In experiments on CsCl (cubic, Pm-3m), the refractive index is 1.6418 (at 589 nm, 298 K). In experiments on CsCl (phase not stated), the electronic permittivity is 2.6 (square of refractive index, labelled sodium D line). According to PBEsol, CsCl (P63/mmc) has a mean electronic relative permittivity of 2.519, a long-wavelength refractive index (mean over directions) of 1.587 and a birefringence (extraordinary less ordinary index) of 0.029.

At the PBEsol level, Ba$_5$CaSr$_2$Ta$_4$O$_{18}$ (No. 174) shows a mean electronic relative permittivity of 3.980, a long-wavelength refractive index (mean over directions) of 1.995 and a birefringence (extraordinary less ordinary index) of -0.108.

At the r²SCAN level, MoWO6 (P-1) shows a mean electronic relative permittivity of 5.448 and a long-wavelength refractive index (mean over directions) of 2.334.

At the EV93 level, In$_2$Al$_3$PAs$_4$ (No. 119) (P = 8 GPa) shows a mean electronic relative permittivity of 8.966 and a long-wavelength refractive index (mean over directions) of 2.994.